Calculated properties

Q: What does PBEsol give for magnesium- and silicon-codoped wurtzite AlN, with 16.7% and 16.7% of cation sites occupied, respectively ((0001)-oriented film at -3% biaxial strain, single Al$_{32}$Mg$_{8}$Si$_{8}$N$_{48}$ special quasirandom structure, monodomain) (remark: the same calculation in r2SCAN+rVV10 missed its lab check)?
A: The piezoelectric modulus d$_{33}$,f of a laterally clamped film along the surface normal is 2.46 pm/V.

Task: estimate the PBEsol result for magnesium- and hafnium-codoped wurtzite AlN, with 25% and 25% of cation sites occupied, respectively (cell and ions relaxed to zero stress, one Al$_{24}$Mg$_{12}$Hf$_{12}$N$_{48}$ SQS cell, single ferroelectric domain) (remark: the same calculation in r2SCAN+rVV10 missed its lab check).
Answer: clamped-film piezoelectric coefficient d33,f along c 26.19 pm/V

Q: What does LDA give for AlN (wurtzite), In content 8.33% of cation sites ((0001)-oriented film at +1% biaxial strain, single Al$_{44}$In$_{4}$N$_{48}$ special quasirandom structure, monodomain) (remark: the same calculation in r2SCAN+rVV10 missed its lab check)?
A: The piezoelectric modulus d$_{33}$,f of a laterally clamped film along the surface normal is 5.21 pm/V.

Q: What does LDA give for wurtzite GaN with Sc on 8.33% of the cation sites ((0001) film at -1% biaxial strain, one quasi-random Ga44Sc4N48 cell, single domain) (remark: the same calculation in r2SCAN+rVV10 missed its lab check)?
A: The piezoelectric modulus d$_{33}$,f of a laterally clamped film along the surface normal is 2.23 pm/V.

Q: What does r2SCAN give for wurtzite AlN with Ca on 8.33% of the cation sites and Ti on 8.33% of the cation sites ((0001) film at -3% biaxial strain, one quasi-random Al40Ca4Ti4N48 cell, single domain) (remark: the same calculation in r2SCAN+rVV10 missed its lab check)?
A: The piezoelectric modulus d$_{33}$,f of a laterally clamped film along the surface normal is 2.70 pm/V.

Q: What does r2SCAN+rVV10 give for the polar Pca2₁ phase of Hf$_{0.5}$Zr$_{0.5}$O$_{2}$ doped with N on 3.12% of anion sites and compensated by vacancies on 1.56% of O sites ((001) layer strained biaxially by +2%, random alloy modelled by a single Hf$_{16}$Zr$_{16}$O$_{61}$N$_{2}$ SQS, no domain walls, long axis as 1 and polarization direction as 3, fluorite taken as the nonpolar reference) (remark: not checked against measurements)?
A: The piezoelectric modulus d$_{33}$,f of a laterally clamped film along the surface normal is -4.82 pm/V.

Q: What does PBEsol give for GaN (wurtzite), In content 16.7% of cation sites ((0001)-oriented film at 0% biaxial strain, single Ga$_{40}$In$_{8}$N$_{48}$ special quasirandom structure, monodomain) (remark: the same calculation in r2SCAN+rVV10 missed its lab check)?
A: The piezoelectric modulus d$_{33}$,f of a laterally clamped film along the surface normal is 2.43 pm/V.

Q: What does r2SCAN give for charge-compensated Al/Ge co-doped polar orthorhombic HfO$_{2}$ (Pca2_1) with Al on 12.5% and Ge on 6.25% of cation sites and vacancies on 3.12% of O sites (σ = 0, Hf$_{26}$Al$_{4}$Ge$_{2}$O$_{62}$ SQS (one configuration), monodomain, direction 1 = longest axis, direction 3 = +P defined from the fluorite structure) (remark: not checked against measurements; the polar phase is strongly distorted)?
A: The clamped-film piezoelectric coefficient d33,f along c is -2.93 pm/V.

Q: What does r2SCAN+rVV10 give for GaN (wurtzite), Sc content 25% of cation sites ((0001)-oriented film at +1% biaxial strain, single Ga$_{36}$Sc$_{12}$N$_{48}$ special quasirandom structure, monodomain) (remark: this method missed its lab check)?
A: The piezoelectric modulus d$_{33}$,f of a laterally clamped film along the surface normal is 7.29 pm/V.

Q: What does r2SCAN+rVV10 give for ZrO$_{2}$ (Pca2₁) (biaxially strained (-1%) (011) film, monodomain state, direction 1 the long axis and direction 3 the polar axis, with P measured from fluorite) (remark: not checked against measurements)?
A: The piezoelectric modulus d$_{33}$,f of a laterally clamped film along the surface normal is -1.70 pm/V.

Task: estimate the r2SCAN result for polar orthorhombic (Pca21) ZrO2 with Gd on 6.25% of the cation sites and compensating vacancies on 1.56% of the O sites ((111) film at -1% biaxial strain, one quasi-random Zr30Gd2O63 cell, single domain, axis 1 the long one and 3 along the polarization as counted from fluorite) (remark: not checked against measurements; functionals disagree widely).
Answer: piezoelectric modulus d$_{33}$,f of a laterally clamped film along the surface normal -2.11 pm/V

Q: What does r2SCAN+rVV10 give for wurtzite GaN with Zn on 8.33% of the cation sites and Ti on 8.33% of the cation sites ((0001) film at 0% biaxial strain, one quasi-random Ga40Zn4Ti4N48 cell, single domain) (remark: this method missed its lab check)?
A: The piezoelectric modulus d$_{33}$,f of a laterally clamped film along the surface normal is 2.54 pm/V.

Task: estimate the PBEsol result for charge-compensated Al/Y co-doped polar orthorhombic HfO$_{2}$ (Pca2_1) with Al on 6.25% and Y on 6.25% of cation sites and vacancies on 3.12% of O sites (σ = 0, Hf$_{28}$Al$_{2}$Y$_{2}$O$_{62}$ SQS (one configuration), monodomain, direction 1 = longest axis, direction 3 = +P defined from the fluorite structure) (remark: not checked against measurements; the polar phase is strongly distorted).
Answer: clamped-film piezoelectric coefficient d33,f along c -13.05 pm/V

Q: What does r2SCAN give for wurtzite AlN with Zn on 16.7% of the cation sites and Si on 16.7% of the cation sites ((0001) film at -3% biaxial strain, one quasi-random Al32Zn8Si8N48 cell, single domain) (remark: the same calculation in r2SCAN+rVV10 missed its lab check)?
A: The piezoelectric modulus d$_{33}$,f of a laterally clamped film along the surface normal is 1.50 pm/V.

Task: estimate the r2SCAN+rVV10 result for polar orthorhombic Hf$_{0.5}$Zr$_{0.5}$O$_{2}$ (space group 29) with cation-site Mg at 3.12% and compensating O vacancies on 1.56% of the O sublattice ((001) layer strained biaxially by -3%, random alloy modelled by a single Zr$_{16}$Hf$_{15}$MgO$_{63}$ SQS, no domain walls, long axis as 1 and polarization direction as 3, fluorite taken as the nonpolar reference) (remark: not checked against measurements; functionals disagree widely).
Answer: piezoelectric modulus d$_{33}$,f of a laterally clamped film along the surface normal -0.54 pm/V

Q: What does LDA give for polar orthorhombic ZrO$_{2}$ (space group 29) with cation-site Mg at 3.12% and compensating O vacancies on 1.56% of the O sublattice ((111) layer strained biaxially by +1%, random alloy modelled by a single Zr$_{31}$MgO$_{63}$ SQS, no domain walls, long axis as 1 and polarization direction as 3, fluorite taken as the nonpolar reference) (remark: not checked against measurements)?
A: The piezoelectric modulus d$_{33}$,f of a laterally clamped film along the surface normal is -0.09 pm/V.

Q: What does LDA give for AlN (wurtzite), In content 33.3% of cation sites ((0001)-oriented film at 0% biaxial strain, single Al$_{32}$In$_{16}$N$_{48}$ special quasirandom structure, monodomain) (remark: the same calculation in r2SCAN+rVV10 missed its lab check)?
A: The piezoelectric modulus d$_{33}$,f of a laterally clamped film along the surface normal is 4.08 pm/V.

Q: What does r2SCAN give for Hf$_{0.5}$Zr$_{0.5}$O$_{2}$:Ti (Pca2₁, Ti on 6.25% of cation sites) ((111) layer strained biaxially by 0%, random alloy modelled by a single Hf$_{15}$Zr$_{15}$Ti$_{2}$O$_{64}$ SQS, no domain walls, long axis as 1 and polarization direction as 3, fluorite taken as the nonpolar reference) (remark: not checked against measurements)?
A: The piezoelectric modulus d$_{33}$,f of a laterally clamped film along the surface normal is -2.71 pm/V.

Q: What does r2SCAN+rVV10 give for polar orthorhombic Hf$_{0.5}$Zr$_{0.5}$O$_{2}$ (space group 29) with cation-site Sc at 6.25% and compensating O vacancies on 1.56% of the O sublattice ((001) layer strained biaxially by -2%, random alloy modelled by a single Hf$_{15}$Zr$_{15}$Sc$_{2}$O$_{63}$ SQS, no domain walls, long axis as 1 and polarization direction as 3, fluorite taken as the nonpolar reference) (remark: not checked against measurements; functionals disagree widely)?
A: The piezoelectric modulus d$_{33}$,f of a laterally clamped film along the surface normal is -1.66 pm/V.

Task: estimate the r2SCAN+rVV10 result for polar orthorhombic ZrO$_{2}$ (space group 29) with cation-site La at 12.5% and compensating O vacancies on 3.12% of the O sublattice ((111) layer strained biaxially by 0%, random alloy modelled by a single Zr$_{28}$La$_{4}$O$_{62}$ SQS, no domain walls, long axis as 1 and polarization direction as 3, fluorite taken as the nonpolar reference) (remark: not checked against measurements; the polar phase is strongly distorted).
Answer: piezoelectric modulus d$_{33}$,f of a laterally clamped film along the surface normal -0.03 pm/V

Task: estimate the r2SCAN+rVV10 result for wurtzite GaN with B on 4.17% of the cation sites ((0001) film at -3% biaxial strain, one quasi-random Ga46B2N48 cell, single domain) (remark: this method missed its lab check).
Answer: piezoelectric modulus d$_{33}$,f of a laterally clamped film along the surface normal 0.82 pm/V

Task: estimate the r2SCAN+rVV10 result for wurtzite Zn$_{0.67}$Mg$_{0.33}$O:Sn with 2.08% cation-site substitution and 2.08% of cation sites vacant for charge compensation (cell and ions relaxed to zero stress, one Zn$_{30}$Mg$_{16}$SnO$_{48}$ SQS cell, single ferroelectric domain) (remark: this method missed its lab check; linear only in small strains; functionals disagree widely).
Answer: clamped-film piezoelectric coefficient d33,f along c 21.85 pm/V

Q: What does LDA give for charge-compensated Al/Sc co-doped polar orthorhombic HfO$_{2}$ (Pca2_1) with Al on 6.25% and Sc on 6.25% of cation sites and vacancies on 3.12% of O sites (σ = 0, Hf$_{28}$Al$_{2}$Sc$_{2}$O$_{62}$ SQS (one configuration), monodomain, direction 1 = longest axis, direction 3 = +P defined from the fluorite structure) (remark: not checked against measurements; the polar phase is strongly distorted; functionals disagree widely)?
A: The clamped-film piezoelectric coefficient d33,f along c is -0.21 pm/V.

Q: What does r2SCAN+rVV10 give for polar orthorhombic Hf$_{0.5}$Zr$_{0.5}$O$_{2}$ (space group 29) with cation-site Gd at 6.25% and compensating O vacancies on 1.56% of the O sublattice ((001) layer strained biaxially by +1%, random alloy modelled by a single Hf$_{15}$Zr$_{15}$Gd$_{2}$O$_{63}$ SQS, no domain walls, long axis as 1 and polarization direction as 3, fluorite taken as the nonpolar reference) (remark: not checked against measurements)?
A: The piezoelectric modulus d$_{33}$,f of a laterally clamped film along the surface normal is -5.03 pm/V.